Calculated properties

* zircon-type CeSiO4: r2SCAN G-modulus 62 GPa, Young's modulus E 166 GPa
* Pd2Os2TiHf2 (space group #139): r2SCAN G-modulus 90 GPa, Young's modulus E 237 GPa
* HfAs2O7 (space group #205): r2SCAN G-modulus 31 GPa, Young's modulus E 85 GPa
* Mg3K2Cs2F10 (space group #64): r²SCAN+rVV10 G-modulus 21 GPa, Young's modulus E 53 GPa
* GeSi14C15 (space group #8): r²SCAN+rVV10 G-modulus 199 GPa, Young's modulus E 463 GPa
* BaSrTiGeO6 (space group F-43m): r2SCAN G-modulus 123 GPa, Young's modulus E 302 GPa
* TaNaTe2 (space group #194): r²SCAN+rVV10 G-modulus 35 GPa, Young's modulus E 87 GPa
* Ti2O3 (space group #9): r²SCAN+U G-modulus 78 GPa, Young's modulus E 195 GPa; vs experiment: Ti2O3 (α-Al2O3 type, R-3c): shear modulus = 94.51 GPa (296 K, Hill average of single-crystal constants, ultrasonic pulse)